First-principles data

the reaction Rh(EtCp)(cod)* → Rh(cod)* + (EtCp)* on Rh(111) precovered with 1.3 (EtCp) per nm², 1.57 nm² cell, cod: 1,5-cyclooctadiene; harmonic transition-state theory on RPBE//rev-vdW-DF2 (remark: the path may rise further; any barrier to entering the layer is left out; only an estimate, as no saddle converged; may be too fast, as any rise to the separated fragments isn't counted); log10 of the reaction probability per collision from the gas (300 °C, if the layer doesn't block it): -22.3
transfer of one hydrogen atom from CH3CH(CH3)OH* to the surface, leaving CH3CH(CH3)O*, on Ir(111) initially covered with 1.9 Cp rings/nm², A = 1.61 nm²; harmonic transition-state theory on optB88-vdW//rev-vdW-DF2 (remark: the same calculation in rev-vdW-DF2 missed its lab check on clean surfaces' barriers; the layer has a lower arrangement that the search missed; any barrier to entering the layer is left out; may be too fast, as any rise to the separated fragments isn't counted); log10 of the reaction probability per collision from the gas (300 °C, if the layer doesn't block it): -1.7
chd(ads) → cyclo[CH2CHCHCHCHCH](ads) + H(ads) on F-precovered Ru(0001) (11.8 F per nm²), 1.02 nm² cell, chd: 1,3-cyclohexadiene; harmonic transition-state theory on optB88-vdW//rev-vdW-DF2 (remark: the same calculation in rev-vdW-DF2 missed its lab check on clean surfaces' barriers; the barrier may be too low, as DFT didn't follow the whole path; any barrier to entering the layer is left out; may be too fast, as any rise to the separated fragments isn't counted); log10 of the reaction probability per collision from the gas (300 °C, if the layer doesn't block it): 0.0
the reaction SiH3N(CH3)2* → SiH2N(CH3)2* + H* on Si-terminated PtSi(011) (axes b < a < c) precovered with 5.1 F per nm², 1.58 nm² cell; harmonic transition-state theory on rev-vdW-DF2 (remark: this method missed its lab check on clean surfaces' barriers; the surface itself rearranges; the layer rearranges into a higher form than its reference, and a lower one may exist; any barrier to entering the layer is left out; DFT didn't follow the whole path; may be too fast, as any rise to the separated fragments isn't counted); log10 of the reaction probability per collision from the gas (300 °C, if the layer doesn't block it): -3.6
reaction Co(tmeda)Cl2* → Co(CH3N(CH2)CH2CH2N(CH3)CH3)Cl2* + H* on Co/Si-terminated CoSi(100) precovered with 2.6 N(CH3)2 per nm², 1.56 nm² cell, tmeda: tetramethylethylenediamine; harmonic transition-state theory on optB88-vdW//rev-vdW-DF2 (remark: the same calculation in rev-vdW-DF2 missed its lab check on clean surfaces' barriers; the barrier may be far too high, as the path may not begin at the reactant's lowest pose; any barrier to entering the layer is left out; may be too fast, as any rise to the separated fragments isn't counted); log10 of the reaction probability per collision from the gas (300 °C, if the layer doesn't block it): -2.2
reaction Ru(C6H6)(chd)* → Ru(cyclo[CCHCHCHCHCH])(chd)* + H* on Al-terminated RuAl(100) precovered with 1.9 CH3CH(CH2)CH3 per nm², 1.61 nm² cell, chd: 1,3-cyclohexadiene; harmonic transition-state theory on r2SCAN+rVV10//rev-vdW-DF2 (remark: the same calculation in rev-vdW-DF2 missed its lab check on clean surfaces' barriers; the barrier may be too low, as DFT didn't follow the whole path; any barrier to entering the layer is left out; may be too fast, as any rise to the separated fragments isn't counted); log10 of the reaction probability per collision from the gas (300 °C, if the layer doesn't block it): -3.6
the reaction N2H4* → 2 NH2* on Mo(110) precovered with 2.7 N(CH3)2 per nm², 1.12 nm² cell; harmonic transition-state theory on RPBE//rev-vdW-DF2 (remark: any barrier to entering the layer is left out); log10 of the reaction probability per collision from the gas (300 °C, if the layer doesn't block it): -1.2
reaction Co(CO)3(NO)* → Co(CO)3* + NO* on Al/Co-terminated CoAl(110) precovered with 4.4 CH3 per nm², A = 0.91 nm²; harmonic transition-state theory on r2SCAN+rVV10//rev-vdW-DF2 (remark: the same calculation in rev-vdW-DF2 missed its lab check on clean surfaces' barriers; the barrier may be too high, as the path starts above the reactants' lowest state; the saddle has no imaginary mode on a rigid slab; the energy of spin polarization is rev-vdW-DF2's; the layer rearranges into a higher form than its reference, and a lower one may exist; the slab's lower magnetic state isn't used; may be too fast, as any rise to the separated fragments isn't counted); log10 of the reaction probability per collision from the gas (300 °C, if the layer doesn't block it): 0.0
reaction Ni(Me-amd)2* → Ni(CH3NC(CH3)NCH2)(Me-amd)* + H* on Ni/Si-terminated NiSi(111) precovered with 3.9 I per nm², 1.54 nm² cell, Me-amd: N,N'-dimethylacetamidinate; harmonic transition-state theory on RPBE//rev-vdW-DF2 (remark: the barrier may be far too high, as the path may not begin at the reactant's lowest pose; the layer rearranges into a higher form than its reference, and a lower one may exist; may be too fast, as any rise to the separated fragments isn't counted); log10 of the reaction probability per collision from the gas (300 °C, if the layer doesn't block it): -19.5
reaction Al(C2H5)3* → Al(C2H5)2* + C2H5* on Al-terminated γ-TiAl(110) precovered with 8.8 Cl per nm², A = 1.37 nm²; harmonic transition-state theory on RPBE//rev-vdW-DF2 (remark: the surface itself rearranges; counts from the reactant's rearranged layer; the top may be too high, as its layer is in a higher form than the reactant's; the search may have missed a lower arrangement of the layer; may include a further rebuilding of the surface; the layer is metastable; any barrier to entering the layer is left out; may be too fast, as any rise to the separated fragments isn't counted); log10 of the reaction probability per collision from the gas (300 °C, if the layer doesn't block it): -15.9
H transfer to the surface (SiH2I2* → SiHI2* + H*) on the Si-terminated (112) slab of tetragonal WSi2 with a preadsorbed F layer of 14.5 atoms nm⁻², A = 1.24 nm²; harmonic transition-state theory on optB88-vdW//rev-vdW-DF2 (remark: the same calculation in rev-vdW-DF2 missed its lab check on clean surfaces' barriers; the layer has a lower arrangement that the search missed; the surface itself rearranges; counts from the reactant's rearranged layer; may include a further rebuilding of the surface; only an estimate, as no saddle converged); log10 of the reaction probability per collision from the gas (300 °C, if the layer doesn't block it): -12.1
SiH3N(CH3)2* ⟶ SiH2N(CH3)2* + H* on a 10.1 nm⁻² F-precovered, Si-terminated RhSi(011) surface (MnP type, b < a < c), A = 1.58 nm²; harmonic transition-state theory on RPBE//rev-vdW-DF2 (remark: the layer has a lower arrangement that the search missed; the surface itself rearranges; counts from the reactant's rearranged layer; may include a further rebuilding of the surface; any barrier to entering the layer is left out; may be too fast, as any rise to the separated fragments isn't counted); log10 of the reaction probability per collision from the gas (300 °C, if the layer doesn't block it): -8.4
surface reaction SiH3Cl* → SiH3* + Cl* on silicon-terminated NbSi2(10-12) precovered with 3.9 N(CH3)2/nm², A = 1.53 nm²; harmonic transition-state theory on optB88-vdW//rev-vdW-DF2 (remark: the same calculation in rev-vdW-DF2 missed its lab check on clean surfaces' barriers; the layer rearranges into a higher form than its reference, and a lower one may exist; any barrier to entering the layer is left out; only an estimate, as no saddle converged); log10 of the reaction probability per collision from the gas (300 °C, if the layer doesn't block it): -4.9
surface reaction Ta(CH3)3Cl2(a) → Ta(CH3)2Cl2(a) + CH3(a) on Al-terminated Al3Ta(110) with H preadsorbed at 17.2 atoms nm⁻², A = 1.4 nm²; harmonic transition-state theory on rev-vdW-DF2 (remark: this method missed its lab check on clean surfaces' barriers; the surface itself rearranges; the layer rearranges into a higher form than its reference, and a lower one may exist; the search may have missed a lower arrangement of the layer; may include a further rebuilding of the surface; any barrier to entering the layer is left out; only an estimate, as no saddle converged; may be too fast, as any rise to the separated fragments isn't counted; DFT didn't follow the whole path); log10 of the reaction probability per collision from the gas (300 °C, if the layer doesn't block it): -9.3
reaction ScCp3* → ScCp2* + (Cp)* on Al/Sc-terminated Al3Sc(111) precovered with 3.4 C2H5 per nm², A = 2.03 nm²; harmonic transition-state theory on RPBE//rev-vdW-DF2 (remark: the layer rearranges into a higher form than its reference, and a lower one may exist; any barrier to entering the layer is left out; only an estimate, as no saddle converged; may be too fast, as any rise to the separated fragments isn't counted); log10 of the reaction probability per collision from the gas (300 °C, if the layer doesn't block it): -16.5
the reaction SiHCl3* → SiCl3* + H* on Si-terminated Mo3Si(110) precovered with 7.4 Br per nm², 1.35 nm² cell; harmonic transition-state theory on RPBE//rev-vdW-DF2 (remark: the layer rearranges into a higher form than its reference, and a lower one may exist; DFT didn't follow the whole path; may be too fast, as any rise to the separated fragments isn't counted); log10 of the reaction probability per collision from the gas (300 °C, if the layer doesn't block it): -28.5